First-principles data

1. Pd5Ge(010) surface (C2/m), terminated by Pd5Ge over Pd5Ge: r2SCAN surface energy 1.4 J/m2
2. Ce3CI5(001) surface (P-1), terminated by I over I and I, from the bulk band edges: r2SCAN ionization energy 4.0 eV
3. Sr2CN2Cl2 (C2/m), hydrogen interstitial defect (H_i), in the growth limit that most favours this defect: r2SCAN with HSE06 band edges formation energy with Fermi level at valence band top (charge +1) -0.85 eV, formation energy with Fermi level at valence band top (charge 0) 2.80 eV, formation energy with Fermi level at valence band top (charge -1) 5.29 eV
4. KBOF2 (P21/c), oxygen antisite on the fluorine site (O_F), crystallographic site 4e at (0.42, 0.17, 0.68), synthesis conditions most favoring the defect: r2SCAN with HSE06 band edges (remark: further charges may be stable) formation energy with Fermi level at valence band top (charge +1) 0.79 eV, formation energy with Fermi level at valence band top (charge 0) 1.57 eV, formation energy with Fermi level at valence band top (charge -1) 4.80 eV
5. CaSn3 (Pm-3m), (110) surface, ending in 2 Sn over CaSn: r2SCAN work function 4.2 eV
6. ZnDy2S4 (Pnma), dysprosium self-interstitial (Dy_i), in the growth limit that most favours this defect: r2SCAN with HSE06 band edges (remark: further charges may be stable) formation energy with Fermi level in mid gap 0.53 eV
7. In2Li2SiSe6 (Cc), lithium antisite on the indium site (Li_In), Wyckoff site 4a, x = 0.34, y = 0.07, z = 0.01: r2SCAN+rVV10 with HSE06 band edges (remark: further charges may be stable) zero phonon line (electron capture at charge -1) 1.32 eV, relaxation energy (electron capture at charge -1) 0.71 eV, mean phonon energy (electron capture at charge -1) 27 meV, lower bound on the Huang Rhys factor (electron capture at charge -1) 26.0, classical barrier to nonradiative capture (electron capture at charge -1) 0.13 eV, emission peak if radiative (electron capture at charge -1) 0.61 eV
8. AuCu3-type ScIn3 (Pm-3m), (110) surface, ending in half a plane of ScIn over 2 In: r2SCAN outer atoms move out from slab middle (Sc) -0.31 Å, outer atoms move out from slab middle (In) 0.08 Å
9. Sr3GeO5 (P4/ncc), germanium self-interstitial (Ge_i): r2SCAN with HSE06 band edges (remark: further charges may be stable) transition level above valence band (+4/+2) 1.37 eV, transition level below conduction band (+4/+2) 3.25 eV, transition level above valence band (+2/0) 2.76 eV, transition level below conduction band (+2/0) 1.87 eV, transition level above valence band (0/-1) 3.92 eV, transition level below conduction band (0/-1) 0.70 eV
10. YTlTe2(10-14) surface (R-3m), terminated by Te over TlY, from the bulk band edges: r2SCAN+rVV10 ionization energy 4.0 eV
11. Ba3IrC3N3 (P63/m), phosphorus substitutional on nitrogen (P_N), in the growth limit that most favours this defect: r2SCAN with HSE06 band edges formation energy with Fermi level in mid gap 1.84 eV
12. TiV3O7 (P1), disordered solid solution: r2SCAN+U volume 10 Å³/atom
13. Bi3InMo2O12 (C2/c), Bi vacancy, site 4e at 0 0.16 0.25, in the growth that favours it most: r2SCAN with HSE06 band edges formation energy with Fermi level in mid gap 2.70 eV
14. strontium gallium tantalate (I4/m), tantalum antisite on the gallium site (Ta_Ga), in the growth limit that most favours this defect: r2SCAN with HSE06 band edges (remark: further charges may be stable) formation energy with Fermi level at valence band top (charge +2) -6.79 eV, formation energy with Fermi level at valence band top (charge +1) -2.19 eV, formation energy with Fermi level at valence band top (charge 0) 2.55 eV, formation energy with Fermi level at valence band top (charge -1) 7.46 eV
15. RhGa0.5Mg0.5 (Pm-3m), disordered solid solution: r2SCAN mixing energy -118.1 meV/atom, interaction parameter -0.945 eV per shared site, density 8.91 g/cm³, volume above Vegard's law -1.2 %
16. As2S3O12 (P21/c), (010) surface, ending in O (out of AsO3) over SO (out of SO4), O (out of SO3), AsO2 (out of AsO3), half a plane of As2O2, O (out of AsO3), SO, SO2 (out of SO3), 3 O (out of SO4), SO4, SO3, SO, AsO2 (out of AsO3) and As2O2, from the bulk band edges: r2SCAN+rVV10 ionization energy 8.7 eV
17. Ca19In8N7 (Fm-3m): r2SCAN net magnetic moment 0.0 μB/atom
18. Rh3HfB(111) surface (Pm-3m), terminated by HfRh3 over B: r2SCAN work function 5.1 eV
19. MgCa2BaSi2O8 (P-3), missing magnesium atom (v_Mg): r2SCAN with HSE06 band edges transition level above valence band (-1/-2) 1.74 eV, transition level below conduction band (-1/-2) 5.19 eV
20. Cu2Sr5O8(110) surface (I4/mmm), terminated by half a layer of Sr over 4 O, from the bulk band edges: r2SCAN (remark: The ionisation energy lies outside the usual range, so it may be wrong) ionization energy 1.3 eV
21. GaBeCuSe3 (Cm), nitrogen substitutional on selenium (N_Se), under growth conditions most conducive to the defect, on the 2a site at (0.18, 0, 0.41): r2SCAN with HSE06 band edges formation energy with Fermi level at valence band top (charge 0) 2.16 eV, formation energy with Fermi level at valence band top (charge -1) 2.28 eV
22. 4H-SiC (P63mc), O on C's site next to interstitial N: HSE06 (remark: O_C–N_i(0) can rearrange into a lower defect; O_C–N_i can rearrange into a lower defect; N_i can rearrange into a lower defect) binding energy (positive if they attract) (O_C(+1) + N_i(-1) → O_C–N_i(0)) 2.91 eV
23. disilicon dinitride oxide (Cmc21), missing silicon atom neighboring a fluorine substitutional on oxygen (v_Si–F_O): HSE06 (remark: F_O–v_Si(-3) may not be converged; v_Si(-4) may not be converged; v_Si can rearrange into a lower defect) binding energy (positive if they attract) (Fermi level at the conduction band's bottom) 0.12 eV
24. Ag5Eu(10-11) surface (P6/mmm), terminated by half a layer of Ag over Ag and EuAg2: r2SCAN outer atoms move out from slab middle (Ag) -0.18 Å